Computed values

Crystal; Symmetry; Method; Enthalpy of formation [eV atom⁻¹]
monoclinic K₁₅Bi₁₇O₃₂; C2; r2SCAN+rVV10; -1.48
paraelectric SrBi₂Ta₂O₉; I4/mmm; hybrid DFT (HSE06); -2.39
Ba2In4AsP3; P3m1; r2SCAN+rVV10; -0.77
rhombohedral TlBiO₃; R3c; hybrid DFT (HSE06); -0.81